Compound  Symmetry  Case  Theory  Remark  Result
BaZn2B2O6  P-1  -  PBEsol  -  theoretical largest spacing between adjacent energy levels near the Fermi level 3.197 eV; theoretical occupied-unoccupied gap 3.197 eV
CuSrTeF  P4/nmm  Cl substituting for Te (Cl(Te)), 1 out of 8  r2SCAN  -  theoretical largest spacing between adjacent energy levels near the Fermi level 0.794 eV; theoretical occupied-unoccupied gap 0.000 eV
Cs5F4Cl  C2/m  neutral H in an interstitial position (H(i)), 30 atoms/cell  HSE06  doubtful: the cell's symmetry or starting geometry may have kept it from a lower structure  theoretical largest spacing between adjacent energy levels near the Fermi level 5.588 eV
AlB2N3  Pm  neutral native N interstitial (N(i)), 48 atoms/cell  HSE06  doubtful  theoretical largest spacing between adjacent energy levels near the Fermi level 2.558 eV
Ga4Al4AsSb7  Cm  Mg substituting for Al (site 4 of 4), 1 in 12  HSE06  -  theoretical largest spacing between adjacent energy levels near the Fermi level 0.935 eV; theoretical occupied-unoccupied gap 0.000 eV
LiScPtGe (lithium scandium platinum germanide)  F-43m  Ga substituting for Ge (Ga(Ge)), 1 out of 8  r2SCAN  -  theoretical largest spacing between adjacent energy levels near the Fermi level 1.182 eV; theoretical occupied-unoccupied gap 0.000 eV
Sn6SiO8  I-4m2  W substituting for Sn (W(Sn)), 1 out of 12  HSE06  doubtful: the moment doesn't fit the electron count, so bands are partly filled on this k-mesh  theoretical largest spacing between adjacent energy levels near the Fermi level 0.405 eV; theoretical occupied-unoccupied gap 0.000 eV; total spin moment per cell 3.5 μB; highest spin moment of any atom 2.091 μB
Zn7HgS7Te  Pm  In substituting for Zn (In(Zn)) (site 7 of 7), 1 out of 14  rMS-RPBEl  -  theoretical largest spacing between adjacent energy levels near the Fermi level 0.819 eV; theoretical occupied-unoccupied gap 0.000 eV
BaScCuSe3 (barium scandium copper selenide)  P21/m  -  r2SCAN+rVV10  -  theoretical largest spacing between adjacent energy levels near the Fermi level 0.569 eV; theoretical occupied-unoccupied gap 0.569 eV
Mg5Zn3O8 (magnesium zinc oxide)  Pm  neutral vacancy on the O sublattice (V(O)) (site 2 of 8), 32 atoms/cell  HSE06  -  theoretical largest spacing between adjacent energy levels near the Fermi level 2.732 eV; theoretical occupied-unoccupied gap 2.732 eV
InGa7P8 (indium gallium phosphide)  Amm2  -  HSE06  -  theoretical largest spacing between adjacent energy levels near the Fermi level 2.225 eV; theoretical occupied-unoccupied gap 2.225 eV
SrPdF5 (strontium palladium fluoride)  C2/c  Ir substituting for Pd (Ir(Pd)), 1 out of 4  HISS  -  theoretical largest spacing between adjacent energy levels near the Fermi level 2.554 eV; theoretical occupied-unoccupied gap 2.554 eV; total spin moment per cell 1 μB; highest spin moment of any atom 0.693 μB